Calculated properties

InGa3O6 (P-1), Ga vacancy / the study of a defect (r²SCAN, against HSE06's band edges, with one trapped carrier's self-interaction removed) / defect's formation energy in mid-gap, under the growth that favours it 5.75 eV
ordered Sn0.5Ge0.5Te (Pm, monoclinic), sodium substitutional on tin (Na_Sn) / the study of a defect (r²SCAN+rVV10, against HSE06's band edges) / defect's formation energy in mid-gap, under the growth that favours it -0.48 eV / defect's formation energy in mid-gap on its cheapest site, under the growth that favours it -0.48 eV
Bi4O4Se3 (Amm2, orthorhombic), lead substitutional on selenium (Pb_Se) / the study of a defect (r²SCAN, against HSE06's band edges) / defect's formation energy in mid-gap, under the growth that favours it 2.90 eV / defect's formation energy in mid-gap on its cheapest site, under the growth that favours it 2.74 eV
Bi4SiSe7 (P-3m1, trigonal), silver interstitial (Ag_i) / the study of a defect (r²SCAN+rVV10, against HSE06's band edges) / defect's formation energy in mid-gap, under the growth that favours it 0.06 eV / interstitial's formation energy in mid-gap, from its element 0.06 eV
pyrochlore La2Hf2O7 (Fd-3m), interstitial Ni / the study of a defect (r²SCAN, against HSE06's band edges) / defect's formation energy in mid-gap, under the growth that favours it 2.67 eV / interstitial's formation energy in mid-gap, from its element 2.67 eV
CdZn3Se4 (P-43m), interstitial F / the study of a defect (r²SCAN, against HSE06's band edges) / defect's formation energy in mid-gap, under the growth that favours it 0.94 eV / interstitial's formation energy in mid-gap, from its element -2.09 eV
NaCuS2 (Pnnm, orthorhombic), phosphorus substitutional on sulfur (P_S) / the study of a defect (r²SCAN+rVV10, against HSE06's band edges) / defect's formation energy in mid-gap, under the growth that favours it 3.30 eV
YAl3N4 (Cm, monoclinic), titanium substitutional on yttrium (Ti_Y) / the study of a defect (r²SCAN, against HSE06's band edges, with one trapped carrier's self-interaction removed) / defect's formation energy in mid-gap, under the growth that favours it -1.89 eV